Calculated properties

Q: What does LAK on r2SCAN geometries give for an O atom (bonded to 4 In; to 3 In without the defect; 3.08 Å from the defect) at an O vacancy holding two H (charge +2; as one H on metal and a hydroxyl; the missing O was bonded to 3 In and 1 Zn; nearest metals In at 2.1 Å, In at 2.1 Å, In at 2.6 Å, Zn at 2.9 Å and In at 3.2 Å) in a-In-Zn-O (cation ratio In:Zn = 2:1) (remark: such values missed their lab check; a learned potential made the glass)?
A: The NQCC C_Q for ¹⁷O is 2.18 MHz.

Q: What does harmonic transition-state theory on RPBE//rev-vdW-DF2 give for the reaction CH2NH* → CH2N* + H* on Al-terminated NiAl(100)?
A: The log₁₀ of the forward rate constant k_f (s⁻¹) at 200 °C is -4.3, the log₁₀ of the forward rate constant k_f (s⁻¹) at 300 °C is -1.2, the log₁₀ of the forward rate constant k_f (s⁻¹) at 400 °C is 1.0, the log10(k_rev/s⁻¹) at 300 °C, per site at unit coverages is 0.8 and the common logarithm of the reaction probability per molecule striking the surface from the gas at 300 °C is -0.8.

Q: What does r2SCAN+rVV10//rev-vdW-DF2 give for the reaction CoH(PF3)4* → CoH(PF3)3* + PF3* on Si-terminated CoSi2(111) precovered with 6.1 Co per nm² (1.49 nm² cell) (remark: the same calculation in rev-vdW-DF2 missed its lab check on clean surfaces' barriers; may include the slab's own magnetism; the program warned about an electronic state; no saddle, as the path falls straight to the products; further bonds break past the saddle; the top lies below the separated reactants or products)?
A: The highest energy on the proposed pathway, relative to the vapor-phase reactant is -1.24 eV.

Task: estimate the CCSD(T)//ωB97X-D3(BJ) result for the gas-phase dissociative electron attachment e⁻ + GaMe3(NCMe) → GaMe2(NCMe)⁻ (as loosely held pieces) + CH3 (NCMe: acetonitrile) (remark: not checked against measurements).
Answer: thermochemical threshold at 0 K 2.24 eV

Q: What does LAK on r2SCAN geometries give for a Ga atom (with a share of the trapped electrons; neighbours O at 1.96, 1.98 and 2.01 Å; H at 1.76 Å; nearest metal Ga at 2.43 Å; 1.36 Å from the defect) at an O vacancy holding one H (charge -1; as H on metal; the missing O was bonded to 2 Ga and 1 Zn; nearest metals Ga at 1.4 Å, Ga at 2.1 Å, Zn at 2.6 Å, Ga at 2.9 Å and Ga at 3.1 Å) in amorphous In-Ga-Zn oxide (In:Ga:Zn = 1:2:1) (remark: such values missed their lab check; a learned potential made the glass; it may ionize in a larger cell; metals trap two of the electrons, and in HSE06 such forms are almost never as stable as charge +1)?
A: The ⁷¹Ga C_Q is 15.4 MHz and the asymmetry parameter η of the electric field gradient tensor is 0.66.

Q: What does HISS give for Al on Ge's site next to Ga on Ge's site in diamond-cubic Ge (space group Fd-3m) (net spin 1 μB at charge -1 and 0 μB at charge -2) (remark: the pair isn't bound at some charges; from an extrapolated curve; such barriers missed their lab check, and real ones can be far lower)?
A: The activation barrier for capture of an electron at charge -1, Marcus model is 0.27 eV, the classical barrier for hole capture at charge state -2 (configuration-coordinate diagram) is 0.10 eV and the nonradiative hole capture barrier in the Marcus approximation, charge state -2 before capture is 0.05 eV.

Q: What does DD-r2SCAN give for manganese on the titanium site in tetragonal SrTiO3 (space group I4/mcm) (total magnetic moment 3 μB for q = 0 and 4 μB for q = -1) (remark: depends on the cell's size; may include a distortion of the host itself)?
A: The generalized coordinate change ΔQ, charge states 0/-1 is 2.78 amu^½ Å and the maximum atomic displacement between charge states 0 and -1 is 0.21 angstrom.

Q: What does r²SCAN give for nitrogen on the oxygen site in ferroelectric orthorhombic HfO2 (charge state +3, 3-fold coordinated O site, C1 symmetry)?
A: The interatomic distance d_N–O from the defect N, averaged over 2 adjacent O atoms is 1.456 angstrom and the net spin magnetic moment is 0 μ_B.

Q: What does r²SCAN give for an In atom (bonded to 6 O; to 5 O without the defect; 2.68 Å from the defect) at interstitial H (charge -1; as a hydroxyl; nearest metals Zn at 2.4 Å, In at 2.6 Å, Ga at 2.6 Å, In at 2.7 Å and In at 2.9 Å) in amorphous 3:1:1 indium-gallium-zinc oxide (remark: not checked against measurements; a learned potential made the glass; metals trap two of the electrons, and in HSE06 such forms are almost never as stable as charge +1; includes a lasting rearrangement of the glass; without the cell's charged background, about 0.2 eV higher per unit of positive charge; with the core hole its sign may differ)?
A: The initial-state In 1s binding energy relative to the average for indium in the defect-free film is -0.30 eV and the ΔE_B(In 1s, initial state) with respect to the same site in the defect-free cell is -0.44 eV.

Q: What does PBE0-D3(BJ)/SMD//B3LYP-D4 give for the aqueous reaction CH3COOH + SiF3(OSiH3) → SiF3(OC(O)(CH3)) + SiH3(OH) (undissociated molecules at 1 mol/L in pure water, no explicit solvent) (remark: checked against only a few measurements)?
A: The reaction free energy at 25 °C is 43.6 kJ/mol.

Q: What does LAK on r2SCAN geometries give for an O atom (bonded to 1 In, 1 Ga and 1 Zn; 3.85 Å from the defect) at interstitial H (charge +1; as a hydroxyl; nearest metals Ga at 2.2 Å, Zn at 2.4 Å, Zn at 2.6 Å, Ga at 2.9 Å and In at 2.9 Å) in amorphous 2:1:3 indium-gallium-zinc oxide (remark: such values missed their lab check; a learned potential made the glass)?
A: The NQCC C_Q for ¹⁷O is 5.57 MHz.

Q: What does r2SCAN on HSE06 geometries give for Ga on Si's site next to interstitial Mn in diamond cubic Si (space group Fd-3m) (charge +1, spin 5/2, about C3v symmetry, nucleus: Ga with 4 Si at 2.33 to 2.49 Å and 1 Mn at 2.47 Å, part of the defect, 2.47 Å from the atom with the most spin) (remark: the isotropic part lacks core polarization; in a test radical the isotropic part was over 25% off the all-electron value)?
A: The isotropic hf interaction constant a of ⁶⁹Ga is -13.4 MHz and the axial hyperfine coupling constant b of ⁶⁹Ga (with A∥ = a + 2b) is -3.59 MHz.

Q: What does r²SCAN give for a defect pair of arsenic on the gallium site and carbon on the arsenic site in ZB GaAs (charge 0, C3v symmetry, atom: the defect's C, with 1 As and 3 Ga as neighbours)?
A: The on-site force constant along the stiffest axis (all other atoms fixed) is 11.4 eV/Å², the second-largest eigenvalue of the single-atom Hessian (all other atoms frozen) is 11.4 eV/Å² and the minimum principal value of the onsite force-constant tensor Φ_ii (all other atoms clamped) is 8.04 eV/Å².

Task: estimate the PBEsol ΔSCF on r2SCAN+rVV10 geometries result for a C atom (in C4H10Ga; bonded to 2 H, C and Ga; C-C 1.53 Å, C-Ga 1.98 Å) of the adsorbed product of the step O-H* + GaEt3 → O-GaEt2* + C2H6 on hydroxylated bixbyite In2O3(111) substrate with 3.4 × 10¹⁴ bridging OH groups/cm² (adsorption density 0.56 nm⁻²) (remark: its lab check passed, but had no case like this; the product may have lower forms).
Answer: C 1s core ionization energy (relative to the vacuum level of the surface with no adsorbate, calibrated using one experimental peak) 288.38 eV

Q: What does DD-r2SCAN give for a defect pair of fluorine on the carbon site and germanium on the silicon site in 4H-SiC (most favourable atomic arrangement for each defect charge) (remark: not checked against measurements)?
A: The relaxation volume (charge state +1, electron reservoir at the VBM) is 6.6 Å^3, the ΔV_rel (q = +1, E_F = E_C) is 7.1 Å^3, the linear strain dependence of the formation energy under in-plane biaxial tension on (001), defect charge +1, Fermi level pinned at the valence band edge is -153 meV/%, the dE_f/dε for uniaxial stress ∥ [100] (ε > 0 in tension, q = +1, E_F = E_VBM, min. over orientations) is -127 meV/% and the maximum strain derivative of the defect formation energy over orientations, uniaxial tension along [100], charge state +1, Fermi level at the VBM is 67 meV/%.

Task: estimate the DD-r2SCAN result for N on O's site in theta-Al2O3 (space group C2/m) (on the O site with 3 Al neighbours at a mean 1.83 Å, net spin 0 μB at charge +3 and 1 μB at charge +2) (remark: it has rearranged away from the named sites; the same atoms are lower as another defect; a lower electronic state was found; such values missed their lab check).
Answer: photon energy of vertical emission on electron capture at charge +3, if radiative 1.63 eV and vertical optical ionization energy, hole to the valence band, initial charge state +3 7.02 eV

Task: estimate the r2SCAN ΔSCF on r2SCAN+rVV10 geometries result for a surface O atom (bonded to 2 La, and to Al of the adsorbate; accepting an H bond from O; 0.4 Å below the adsorbate-free surface's top heavy atom) beside the adsorbed product of the step O-H* + O-AlMe2* → (O)2AlMe* + CH4 (earlier: AlMe3 monomer binds at O-H and loses Me as CH4) on hydroxyl-terminated hexagonal La2O3(0001) with a surface OH density of 10.0 nm⁻² (adsorption density 0.83 nm⁻²) (remark: its lab check passed, but had no case like this; one of several forms of this termination; the surface is metastable, as it has a lower form; the product may have lower forms; a little less sure, as it converged slowly).
Answer: O 1s core ionization energy (relative to the vacuum level of the surface with no adsorbate, calibrated using one experimental peak) 532.59 eV

Task: estimate the result of a mean-field microkinetic model on r2SCAN+rVV10//rev-vdW-DF2 (worse than guessing on published processes) for Mo-on-Mo(110) thermal ALD (Mo(C5H5)2H2 → O3 → H2) (doses: 10 Pa for 2 s then 100 Pa for 10 s then 100 Pa for 10 s, with 5 s purges) (remark: this model missed its lab check; the precursor already loosens a ligand as it lands; the model has no sink for the precursor's carbon, so any that stays limits growth; saturation is unsure, as dense layers rebuild the surface; self-limited growth, with solid MoO2 favoured).
Answer: net GPC (Mo, 100 °C) 0.30 atoms/nm²

Task: estimate the ωB97X-D3(BJ) result for gaseous Fe(CO)3(PF3)⁻ (doublet, anion of: tricarbonyl(trifluorophosphine)iron).
Answer: Fe–C distance (center to ligand) 1.781 angstrom, distance between Fe and P 2.042 angstrom, C-Fe-C bond angle 118 degrees and ∠C–Fe–P 98 degrees

Q: What does r2SCAN+rVV10 on rescaled r2SCAN geometries give for Ar at a vacancy trap on the Ti sublattice of Ti5Si3 (space group P63/mcm) (energetically preferred Ti site, 5 Ti and 3 Si in the coordination shell of Ar) (remark: not checked against measurements; includes the vacancy's move to another kind of site)?
A: The binding energy of interstitial argon to the vacancy excluding ZPE (positive for attraction) is 0.85 eV and the Ar–vacancy binding energy (relative to interstitial Ar, positive for attraction, with r2SCAN ZPE correction) is 0.85 eV.

Task: estimate the RPBE//rev-vdW-DF2 result for the reaction Zr(CH3O)(MeCp)2(CH3)* → Zr(cyclo[C(CH2)CHCHCHCH])(CH3O)(MeCp)(CH3)* + H* on Si-terminated ZrSi2(021) (axes c < a < b) (remark: this method puts whole depositions too far uphill).
Answer: reaction energy for separately adsorbed reactants and products -0.15 eV

Task: estimate the r2SCAN ΔSCF result for a Ga atom (with a share of the trapped electrons; neighbours O at 1.85, 1.90 and 1.90 Å; nearest metal Zn at 2.71 Å; 1.59 Å from the defect) at an O vacancy (charge 0; the missing O was bonded to 1 In, 1 Ga and 1 Zn; nearest metals Ga at 1.6 Å, Zn at 1.6 Å, In at 1.9 Å, Ga at 3.5 Å and Ga at 3.6 Å) in a-InGaZnO4 cooled at a rate of 3 × 10¹² K/s (remark: not checked against measurements; a learned potential made the glass).
Answer: Ga 2p core-level binding energy shift relative to the Ga average in the defect-free film -0.13 eV

Q: What does r2SCAN with HSE06 band edges give for an argon interstitial in ceria (CeO2) (space group Fm-3m) (remark: the carriers may be the host's own; a lower state may be missing; the guest may have taken a host atom's site; a further charge may be stable)?
A: The max. stable charge state q is 2 e.

Q: What does r2SCAN with semicore states give for an O atom (bonded to 2 In and 1 Ga at 1.84 to 2.17 Å) in amorphous In-Ga oxide (In:Ga = 2:1) (defect-free, quenched sample 7) (remark: such values missed their lab check; a learned potential made the glass)?
A: The NQCC C_Q for ¹⁷O is 4.99 MHz.